We ran PET-OMAD-S (machine-learned potential) on AlBP2 (#115) and found that its Θ_D (elastic) is 635.6 K.

We ran DFT-PBEsol on L12 TiPd3 (Pm-3m) (-0.8% uniaxial strain along [001]) and found that its avg. Fermi velocity v_F is 2.541 10⁵ m/s, its directionally averaged bare plasma frequency is 2.620 eV, its basal-plane Drude plasma energy ħω_p is 2.638 eV, its intraband plasma energy for polarisation parallel to the c axis is 2.586 eV, its product of resistivity and electron mean free path, averaged over directions is 32.48 10⁻¹⁶ Ω m² and its product of resistivity and electron mean free path in the ab plane is 32.74 10⁻¹⁶ Ω m².

We ran PET-OMAD-S (machine-learned potential) on Al3PSb2 (#156) and found that its ΔE_f is -0.20 eV per atom.

When cubic ZnTe ((001) biaxial strain, ε = +3%) is calculated with DFT-HSE06, the calculated E_g^dir is 1.994 eV. Experimentally, unstrained ZnTe (cubic, F-43m) has a band gap of 2.26 eV (300 K).

When TaNbC2 (#123) is calculated with DFT-PBEsol, the elastic modulus C13 is 150.7 GPa, the elastic modulus C33 is 703.8 GPa, the elastic modulus C44 is 170.7 GPa, the directionally averaged bare plasma frequency is 7.780 eV, the basal-plane Drude plasma energy ħω_p is 7.748 eV and the intraband plasma energy for polarisation parallel to the c axis is 7.845 eV.

We ran GFN1-xTB (tight binding) on cooperite (PtS) (under uniaxial strain of -0.5% in the [001] direction) (remark: doubtful: it relaxed to a cell whose proportions differ from the given one's by over 8%) and found that its strain energy per atom is 0.104 meV/atom and its uniaxial stress (+ tensile, − compressive) is -0.413 GPa.

When CsCl-type ScRu ((001) biaxial strain, ε_∥ = +1%, ε_⊥ = 0) is calculated with DFT-r2SCAN, the average DOS within approximately ±0.2 eV of the Fermi level is 0.823 states/eV per atom, the avg. Fermi velocity v_F is 5.732 10⁵ m/s, the directionally averaged bare plasma frequency is 7.488 eV, the basal-plane Drude plasma energy ħω_p is 7.461 eV, the intraband plasma energy for polarisation parallel to the c axis is 7.541 eV and the product of resistivity and electron mean free path, averaged over directions is 6.580 10⁻¹⁶ Ω m².

We ran DFT-PBEsol on antifluorite Rb2Se (Fm-3m) (+1.2% biaxial strain in the (001) plane) and found that its effective mass of electrons is 0.31 m_e.